Calculated properties

Crystal; Case; Functional; Remark; Result
gas-phase reaction Sn(iPr)(NMe2)3 → Sn(iPr)(NMe2)2 + NMe2; -; r2SCAN-D4//PBE0-D3(BJ); not checked against measurements; bond dissociation enthalpy at 298 K 200.2 kJ/mol
amorphous InGaZnO_x (In/Ga/Zn molar ratio 4/2/3); "O atom (of a hydroxyl; neighbours Zn at 2.02 Å (which has 5 O), Zn at 2.03 Å (4 O), In at 2.45 Å (6 O); H at 0.973 Å; 0.97 Å from the defect) at interstitial H (charge +1; as a hydroxyl; nearest metals Zn at 2.4 Å, In at 2.5 Å, Zn at 2.5 Å, In at 2.6 Å and In at 2.6 Å)"; LAK on r2SCAN geometries; "such values missed their lab check; a learned potential made the glass"; "quadrupole coupling C_Q of ¹⁷O -6.68 MHz; field-gradient asymmetry η 0.39"
gaseous ScCl3; name: scandium trichloride; B2GP-PLYP-D3(BJ)//ωB97X-D3(BJ); not checked against measurements; "vertical ionization energy 11.50 eV; adiabatic ionization energy 10.95 eV; vertical electron affinity 1.54 eV; adiabatic electron affinity 1.79 eV; anion vertical detachment energy 2.06 eV"
bare (110) face of tungsten; "reaction Mo(PhEt)2 → C16H19Mo* + H* (by C-H scission; Mo(PhEt)2 = bis(ethylbenzene)molybdenum) at a full inhibitor layer of (dimethylamino)trimethylsilane (bound by SiMe3(NMe2) → SiC5H14N* + ½ H2; 2.0 per nm²), less one molecule per cell,, 1.48 nm² of surface per supercell"; rev-vdW-DF2//r2SCAN+rVV10; "not checked against measurements; a structure isn't fully relaxed"; "transition-state energy (relative to the separated reactants) -1.91 eV; shift of the transition-state energy by the inhibitor (inhibited less uninhibited surface, each at its best site) 1.34 eV; reaction energy (from the separated reactants to the adsorbed products) -2.86 eV"
gas-phase reaction NiCp(allyl) → NiCp + allyl; -; ωB97M-V//PBE0-D3(BJ); "not checked against measurements; unsure, as CCSD(T) disagrees"; "bond dissociation enthalpy at 298 K 279.4 kJ/mol; Gibbs energy of reaction at 298 K and 1 bar 221 kJ/mol; Gibbs energy of reaction at 500 K and 1 bar 181 kJ/mol; Gibbs energy of reaction at 700 K and 1 bar 141 kJ/mol"
gas-phase reaction BH2(NHMe) → BH3 + HN=CH2; -; ωB97M-V//PBE0-D3(BJ); "not checked against measurements; the saddle lies below the separated products"; "activation enthalpy at 298 K (one step) 236.8 kJ/mol; Gibbs energy of activation at 298 K and 1 bar (one step) 237 kJ/mol; Gibbs energy of activation at 500 K and 1 bar (one step) 237 kJ/mol; Gibbs energy of activation at 700 K and 1 bar (one step) 237 kJ/mol"
Al(CH₃)₃Cl* + Ti(CH₃)Cl₂* ⟶ Ti(CH₃)₂Cl₂* + Al(CH₃)₂Cl* step at the Al-terminated γ-TiAl (110) slab; -; RPBE//rev-vdW-DF2; "this method puts whole depositions too far uphill; may include the slab's own magnetism"; reaction energy (each species adsorbed separately) -0.44 eV
free-standing (101) slab of polar orthorhombic (Pca21) ZrO₂ with 5 cation layers; without surface passivation, polar axis along [001], surfaces designated by the film's polarization as cut; r2SCAN on r2SCAN+rVV10 geometries; not checked against measurements; energy of the crystal that it was cut from relative to the bulk monoclinic (P21/c) phase 50.0 meV per cation